Calculated properties

We ran hybrid DFT (HSE06) on tetragonal lithium orthoniobate [I-42m] and found that its E_f is -2.47 eV atom⁻¹. We ran PET-MAD corrected by r2SCAN+U, by classical dynamics on BaLaF5 [C2/c] (element: F, temperature: 800, vacancies: 0) (remark: from a line fitted to a curved Arrhenius plot, from simulated cells that differ widely) and found that its activation energy of fluorine self-diffusion in the defect-free crystal from molecular dynamics with a DFT-corrected interatomic potential is 0.42 eV. When cubic Ge1 Os2 V1 [Fm-3m] is calculated with r2SCAN+rVV10, the bulk modulus B0 is 299 GPa. When rhombohedral Cs1 Hf5 N10 Zr4 [R-3m] is calculated with DFT (r2SCAN), the bulk modulus B0 is 210 GPa. When cubic Br1 Cs1 Pb26 Se26 [Fm-3m] is calculated with DFT (r2SCAN), the magnetic moment per atom is 0.00 μ_B/atom. We ran r2SCANh on triclinic Ga23 Ir1 O48 Sn6 [P1] and found that its theoretical band-gap energy is 1.09 eV. We ran hybrid DFT (HSE06) on hexagonal Ga4 S3 Te1 [P63/mmc] and found that its volume per atom is 27.0 Å³ per atom. We ran DFT (r2SCAN) on ReB2-type tungsten diboride and found that its ρ is 11.94 g/cm3, its cohesive energy (E_coh) is 7.14 eV atom⁻¹ and its total DOS at the Fermi energy is 0.107 per eV per atom. Experiment gives WB2 (phase not stated) a density of 13 g/cm³.